## NbW2Mo2 [Cm], (010) surface, 6.8 Å film
r²SCAN results
work function: 4.74 eV

## LiZn(110) surface [Pm-3m, #221], film 10.7 angstroms in thickness
PBEsol results
density of states within about 0.2 eV of the Fermi level: 0.375 states/eV per atom

## In2AlBP4 [Cm, #8]
r²SCAN results
elastic Debye temperature: 408.4 K

## InAlGa2P4 [Cm, #8]
PBE results
density: 3.793 g/cm³
mean distance to the nearest neighbour: 2.404 Å
lattice constant a: 14.74 Å
lattice constant b: 3.957 Å
lattice constant c: 6.871 Å
β of the conventional cell: 117.7 °

## CdFeCoSb2P6O24 [R3, #146]
PBE results
remark: doubtful
net moment: 0.26 μB/atom

## Si2CGe(010) surface [Cm, #8], film 6.9 angstroms in thickness
LDA results
calculated smallest direct gap: 0.439 eV

## MoGeSi [I4mm, #107], neutral germanium vacancy defect (VGe), 27-atom cell, μ_i = μ_i(pure element)
PBEsol results
defect formation energy: 2.76 eV

## WMoSi4(010) surface [Cmmm, #65], film 7.8 angstroms in thickness
r2SCAN+rVV10 results
density of states within about 0.2 eV of the Fermi level: 0.360 states/eV per atom

## Na3Cl2Br(110) surface [I4/mmm, #139], film 5.7 angstroms in thickness
PBEsol results
ionization energy: 6.70 eV

## MgCuO2 [P2_1/m, #11]
MACE-MPA-0+D3(BJ) (machine-learned potential) results
energy of formation: -1.75 eV/atom

## WSeS (tungsten sulfide selenide), 2D slab
PBEsol results
remark: doubtful
ionization energy: 5.50 eV

## In4N2PSb [P1, #1], neutral phosphorus vacancy defect (VP), 32-site supercell
r²SCAN results
density of states within about 0.4 eV of the Fermi level: 0.129 states/eV per atom

## VNb2CN2 [P-6m2]
PBEsol results
density of states within about 0.4 eV of the Fermi level: 0.419 states/eV per atom

## InGaSbAs(11-20) surface [R3m, #160], film 8.6 angstroms in thickness
PBEsol results
mean distance to the nearest neighbour: 2.544 Å
distance between the film's outermost nuclei: 7.114 Å
shortest distance between two atoms: 2.436 Å

## GeTi2O6 [C2]
PBEsol results
calculated smallest direct gap: 3.860 eV

## WTiSe4, 2D slab
LDA results
calculated band gap: 0.00 eV